Compound & Symmetry & System & lab value & Method & Remark & Result \\
\hline
wurtzite InN & P63mc & (11-20) surface, 5.3 Å film & bulk InN (wurtzite, P63mc): band gap 0.7 eV (298 K, approximate) & DFT (PBE) & - & calculated bandgap energy 0.44 eV \\
triclinic Sc2InGa3Al6P12 & P1, #1 & - & - & DFT-LDA & - & electron band mass 0.34 m₀ \\
wurtzite InP & - & (11-20) facet, 8.3 Å thick & InP (F-43m): ionisation energy 5.7 eV (photoemission threshold) & DFT (PBEsol) & - & valence band maximum below the vacuum level 5.40 eV \\
α-LiSiNO & - & (100) facet, 13.1 Å thick & - & DFT (PBEsol) & - & valence band maximum below the vacuum level 6.01 eV \\
rock-salt HfC & - & (001) facet, 16.3 Å thick & HfC (phase not stated): mean surface energy 2.13 J/m² (1723 K, multiphase equilibrium) & DFT (PBE) & - & surface energy 1.71 J m-2 \\
PtPd2NiSi4 & Pm & - & - & DFT (PBEsol) & - & mean density of states in a window of roughly ±0.4 eV centred on EF 0.268 states/eV per atom \\
orthorhombic Mn2PtNi & Pmmm, #47 & - & - & DFT-LDA & doubtful & incompressibility 286 GPa \\
orthorhombic Sb2Se3 & Pnma, #62 & isolated sheet, number of layers: 2 & bulk Sb2Se3 (orthorhombic, Pnma): smallest direct gap 1.17 eV (298 K) & HSE06@PBE & - & calculated minimum direct band gap 1.333 eV \\